Computed values

When Cu vacancy in CuAl2AsSe2 in I-4m2 is calculated with a hydrogen-like model (on r²SCAN's band mass) (remark: a hydrogen-like estimate), the defect acceptor level above the valence band edge is 0.13 eV and the energy separation between the deepest defect level and the nearest band edge is 0.13 eV.